DFT results

When SiH(NMe2)3 adsorbed on bare NiAl(110) (molecular adsorbate, areal density 1.08 nm⁻²) is calculated with rev-vdW-DF2 (remark: at best metastable, as a reacted form is lower in r2SCAN+rVV10), the minimum N-Al distance between adsorbate N and surface Al is 2.32 Å.